Q: What does PBEsol give for a sheet of Mo2Se2STe?
A: The electron affinity is 3.75 eV.

Task: estimate the PBEsol result for an Al_Ga[0] center in InGaAlSb₃ (P3m1) (pure-element reservoirs, 24-atom supercell).
Answer: ΔE_f 0.01 eV

Q: What does PBEsol give for the (100) surface of CdZn4SSe4 (Imm2) (4.0 Å film)?
A: The calculated lowest direct bandgap is 2.348 eV.

Q: What does MS2 give for tetragonal perovskite PTO?
A: The calculated band-gap energy is 2.18 eV.

Q: What does SevenNet-l3i5 (machine-learned potential) give for In2AlPAs2 (Cm)?
A: The highest zone-center phonon frequency of the computed cell is 407.8 cm-1.

Q: What does MACE-MPA-0 (machine-learned potential) give for a Cᵢ[0] center in TaNb₂N₃ (P6̄m2) (pure-element reservoirs, 24-atom supercell)?
A: The ΔE_f is 4.46 eV.

Task: estimate the PET-OMat-S (machine-learned potential) result for a neutral Si vacancy (site 5 of 7) in Ge5Si7 (Cm) (36-atom cell, Si-rich).
Answer: ΔE_f 3.01 eV

Q: What does PBE give for Co2AlFe (P4/mmm)?
A: The B_0 is 186 GPa.